With HSE06, we obtain for substitutional N at the O site in an amorphous HfO₂ stack between TiN(001) electrodes (3-fold Hf-coordinated site in a-HfO₂, 4.5 Å from the electrode's outermost plane at interface 1, 8.6×10¹³ cm⁻²) (remark: one site in one model; the defect moves or rebonds away from this site; includes a wider rearrangement of the stack; not checked against measurements) a formation energy at the electrode's Fermi level (against N2 molecules and O2 molecules) of 2.90 eV.